Calculated properties

gas-phase ion-pair formation e⁻ + CoCp(PH3) → CoCp⁻ + PH3⁺ + e⁻ / B2GP-PLYP-D3(BJ)//ωB97X-D3(BJ) (remark: not checked against measurements; a structure keeps a stray imaginary mode) / thermochemical threshold E_th(0 K): 10.62 eV